DFT results

Cd₃ZnSe₄ (space group R3m), at 1 GPa | Stillinger-Weber (force field) | lowest zone-center optical phonon frequency (negative if imaginary): 46.98 cm-1
CsSnSe₃ (space group P1̄) | r2SCAN | calculated band gap: 1.5 eV
LiIn₃As₂Te₂ (space group P4̄m2) | HSE06 | calculated lowest direct bandgap: 1.138 eV
IrNiIn₄ (space group P4/mmm) | PET-OMat-S (machine-learned potential) (remark: without LO-TO splitting) | maximum zone-center phonon frequency (no LO-TO splitting): 169 cm-1
Mg₅S₄Se (space group R3m) | PBEsol | static dielectric constant ε0: 7
CdMg4S4Se (space group I-4m2), -1.5% biaxial strain in the (110) plane | PET-OMat-S (machine-learned potential) | energy relative to the unstrained structure: 1.782 meV atom⁻¹ | mean biaxial stress (tension positive): -0.791 GPa
Nb₂MoCo (space group P4/mmm), +2.4% [001] uniaxial strain | SevenNet-l3i5 (machine-learned potential) | lowest zone-center optical phonon frequency (negative if imaginary): -35.31 cm-1
AlGeP (space group P3m1) | optPBE-vdW | enthalpy of formation: -0.4 eV atom⁻¹